Simulation summary

Sr2Au3Ag4 in Fmmm by GGA-PBEsol => V/N 20.9 Å³ per atom